Simulation summary

Compound, Space group, Case, Theory, Remark, Result
tetragonal ordered Ge₀.₂₅Si₀.₇₅, "P4̄m2, no. 115", "Sb on the Si site, ordered alloy, Wyckoff 2g, site coordination 2 Si + 2 Ge, d_avg = 2.38 Å", hybrid DFT (HSE06), a further charge may be stable; this method missed its lab check, highest stable charge 1 e; lowest stable charge 0.00 e
wurtzite AlN, "P6₃mc, no. 186", Pd interstitial, DD-RSH-CAM, a lower state may be missing; a charge may not be stable; this method missed its lab check, highest stable charge 4 e; lowest stable charge -2 e
triclinic ordered Hf₀.₅Zr₀.₅O₂, "P1̄, no. 2", "P on the Hf site, alloy with an ordered atomic arrangement", r2SCAN with HSE06 band edges, this method missed its lab check, highest stable charge 1 e; lowest stable charge -1 e
ferroelectric LiTaO3, R3c, Ti on Li's site, r2SCAN with HSE06 band edges, this method missed its lab check, highest stable charge 3 e; lowest stable charge -1 e
m-ZrO₂, -, Ni interstitial, DD-RSH-CAM, a lower state may be missing; a further charge may be stable; the carriers may be the host's own; a charge may not be stable; this method missed its lab check, highest stable charge 4 e
4H-SiC, "P6₃mc, no. 186", "Y on the Si site, lattice site of multiplicity 2 and Wyckoff letter a, bonded to 4 C, bond lengths averaging 1.88 Å", hybrid DFT (HSE06), not checked against measurements, highest stable charge 1 e; lowest stable charge -1 e
wurtzite ZnO, "P6₃mc, no. 186", K on the Zn site, r2SCAN with HSE06 band edges, a further charge may be stable; this method missed its lab check, highest stable charge 0.00 e; lowest stable charge -1 e
sinoite (Si₂ON₂), -, Gd on the Si site, DD-RSH-CAM, this method missed its lab check, highest stable charge 3 e; lowest stable charge -1 e